First-principles data

* a-InGaZnO4, O atom (bonded to 3 In and 1 Ga; 3.83 Å from the defect) at an O vacancy (charge +2; the missing O was bonded to 3 In and 1 Ga; nearest metals Ga at 2.2 Å, In at 2.2 Å, In at 2.3 Å, In at 2.6 Å and Ga at 3.4 Å): LAK on r²SCAN geometries (remark: such values missed their lab check; a learned potential made the glass) quadrupole coupling C_Q of ¹⁷O 2.58 MHz
* α-quartz silica, point defect Br_O, net magnetization 0 μB (q = +1), 1 μB (q = 0): HSE06 transition level above valence band (+1/0) 5.53 eV, transition level below conduction band (+1/0) 2.29 eV